Simulation summary

Task: estimate the r2SCAN+rVV10 result for a (0001)-oriented surface of KNb$_2$AsS$_2$ (P$\bar{6}$m2).
Answer: work function 2.22 eV